Simulation summary

BaSrTi2N4 in I-4
functional: optB88-vdW
energy of mixing from BaTiN2 and SrTiN2 in the I-42d structure: 15.53 meV/atom